Computed values

| crystal | symmetry | case | method | remark | highest zone-center phonon frequency [cm⁻¹] |
|---|---|---|---|---|---|
| Cs2Mg2SbBi | P4mm | - | DFT (r2SCAN) | without LO-TO splitting | 248 |
| CdZn2STe2 | I-4m2 | +1.5% uniaxial strain along [001] | DFT (PBEsol) | without LO-TO splitting | 257 |